Simulation summary

When Hf_i in monoclinic HfO2 (P21/c, monoclinic) (charge -1, spin 1/2, about C1 symmetry, nucleus: Hf with 7 O at 2.08 to 2.32 Å and 1 Hf at 2.61 Å, 2.61 Å from the atom with the most spin) is calculated with PBEsol on HSE06 geometries (remark: hardly checked against measurements for such a metal; the orbital term is left out, and may be large; the isotropic part lacks core polarization), the Hf-177 isotropic HFCC is -6.76 MHz and the axial part (A∥ − A_iso)/2 of the ¹⁷⁷Hf hyperfine tensor is 3.38 MHz.